Calculated properties

r2SCAN+rVV10 run on α-cristobalite SiO2(101) surface with 4.9 single silanol groups per nm², C atom (in C8H17N2Ni; bonded to H, N and 2 C; C-N 1.47 Å, C-C 1.52 to 1.53 Å) of the adsorbed product of the step O-H* + Ni(iPr-amd)2 → O-Ni(iPr-amd)* + HiPr-amd (iPr-amd = N,N'-diisopropylacetamidinato), surface concentration Γ = 0.61 nm⁻² (remark: the product may have lower forms) finished: bond distance R(C–H) = 1.10 Å, Δz above the uppermost heavy atom of the adsorbate-free surface = 2.2 Å
r2SCAN+rVV10 run on amorphous InGaZnO4 surface with OH at an areal density of 6.9 nm⁻², C atom (in C7H12NOZr; bonded to H, 2 C and Zr; one of 5 alike) of the adsorbed product of the step O-Zr(C5H5)(NMe2)2* + H2O → O-Zr(C5H5)(NMe2)(OH)* + HNMe2 (earlier: ZrCp(NMe2)3 binds at O-H and loses NMe2 as HNMe2), surface concentration Γ = 0.86 nm⁻² (remark: one small patch, and a learned potential made the glass; the surface is metastable, as it has a lower form; the product may have lower forms) finished: bond distance R(C–H) = 1.08 Å, d_min(C–C) = 1.41 Å, longest C–C bond length = 1.42 Å, bond distance R(C–Zr) = 2.56 Å, Δz above the uppermost heavy atom of the adsorbate-free surface = 3.1 Å
r2SCAN+rVV10 run on clean amorphous Al2O3, C atom (in C2H5; bonded to 2 H and C, and to Al of the surface) of reacted ZnEt2 (split into C2H5Zn (on O) and C2H5 (on Al)), surface concentration Γ = 0.90 nm⁻² (remark: one small patch, and a learned potential made the glass; other products may be lower) finished: bond distance R(C–H) = 1.10 Å, interatomic distance between bonded C atoms = 1.54 Å, adsorbate–substrate bond distance d(C–Al) = 1.98 Å, Δz above the uppermost heavy atom of the adsorbate-free surface = 1.6 Å
r2SCAN+rVV10 run on bare Rh(111) slab, C atom (in CH3N; bonded to 3 H and N) of the adsorbed product of the step NMe2* → NMe* + CH3* (earlier: NMe2 is adsorbed alone), surface concentration Γ = 1.01 nm⁻² (remark: the product may have lower forms) finished: bond distance R(C–H) = 1.09 Å, bond distance R(C–N) = 1.45 Å, Δz above the uppermost heavy atom of the adsorbate-free surface = 2.7 Å
r2SCAN+rVV10 run on hydroxylated wurtzite ZnO(10-10) slab with surface densities of 3.0 terminal OH, 3.0 bridging OH and 3.0 H2O per nm², C atom (in C5H7O2; bonded to H and 2 C) of reacted acetylacetone (enol) (split into C5H7O2 (on Zn) and H (on O)), surface concentration Γ = 0.75 nm⁻² (remark: other products may be lower) finished: bond distance R(C–H) = 1.08 Å, d_min(C–C) = 1.40 Å, longest C–C bond length = 1.41 Å, Δz above the uppermost heavy atom of the adsorbate-free surface = 1.9 Å
r2SCAN+rVV10 run on bare Ru(0001) slab, C atom (bonded to H, 2 C and Mo; C-C 1.39 to 1.42 Å, C-Mo 2.40 Å; one of 5 alike) of intact adsorbed Mo(C6H6)2, surface concentration Γ = 0.99 nm⁻² (remark: partly dissociated, with a bond stretched by over 18%; at best metastable, as a reacted form is lower) finished: bond distance R(C–H) = 1.08 Å, Δz above the uppermost heavy atom of the adsorbate-free surface = 4.1 Å
r2SCAN+rVV10 run on chlorinated rutile TiO2(110), with 2.6 terminal Cl and 2.6 bridging Cl per nm², C atom (bonded to 3 H and C) of intact adsorbed EtOH, surface concentration Γ = 0.87 nm⁻² finished: bond distance R(C–H) = 1.09 Å, interatomic distance between bonded C atoms = 1.51 Å, Δz above the uppermost heavy atom of the adsorbate-free surface = 1.6 Å
r2SCAN+rVV10 run on amorphous Si2N2O terminated with 1.7 NH2, 3.4 OH and 3.4 NH per nm², C atom (bonded to 3 H and C; one of 2 alike) of intact adsorbed acetone, surface concentration Γ = 0.85 nm⁻² (remark: one small patch, and a learned potential made the glass; the surface is metastable, as it has a lower form) finished: bond distance R(C–H) = 1.09 Å, interatomic distance between bonded C atoms = 1.51 Å, Δz above the uppermost heavy atom of the adsorbate-free surface = 0.7 Å
r2SCAN+rVV10 run on clean GaN(10-10), C atom (bonded to H and 2 C; C-C 1.38 to 1.41 Å) of intact adsorbed Pt(MeCp)Me3, surface concentration Γ = 1.01 nm⁻² (remark: partly dissociated, with a bond stretched by over 18%; at best metastable, as a reacted form is lower) finished: bond distance R(C–H) = 1.08 Å, Δz above the uppermost heavy atom of the adsorbate-free surface = 3.6 Å
r2SCAN+rVV10 run on bare Al(111) slab, C atom (bonded to 3 H and Si; one of 2 alike) of intact adsorbed SiMe2(NMe2)2, surface concentration Γ = 0.91 nm⁻² finished: bond distance R(C–H) = 1.09 Å, bond distance R(C–Si) = 1.86 Å, Δz above the uppermost heavy atom of the adsorbate-free surface = 3.6 Å
r2SCAN+rVV10 run on HfO2(-111) (monoclinic, hydroxylated, 2.3 terminal OH + 2.3 bridging OH + 2.3 H2O per nm²), C atom (bonded to H and 2 C, and to Hf of the surface) of intact adsorbed hexafluoroacetylacetone (enol), surface concentration Γ = 0.76 nm⁻² (remark: at best metastable, as a reacted form is lower; a bond of the surface opens) finished: bond distance R(C–H) = 1.08 Å, d_min(C–C) = 1.38 Å, longest C–C bond length = 1.51 Å, adsorbate–substrate bond distance d(C–Hf) = 2.57 Å, Δz above the uppermost heavy atom of the adsorbate-free surface = 0.6 Å
r2SCAN+rVV10 run on fluorinated (111) surface of cubic bixbyite Y2O3 with 3.1 bridging F atoms per nm², C atom (in C5H7O2; bonded to H and 2 C) of reacted acetylacetone (enol) (split into C5H7O2 (on Y) and H (on O)), surface concentration Γ = 0.52 nm⁻² (remark: other products may be lower) finished: bond distance R(C–H) = 1.08 Å, d_min(C–C) = 1.39 Å, longest C–C bond length = 1.41 Å, Δz above the uppermost heavy atom of the adsorbate-free surface = 2.1 Å